With r2SCAN meta-GGA, we obtain for SrLaMg4Pt2 (Amm2) a states at Fermi level with spin-orbit coupling of 0.57 per eV per atom.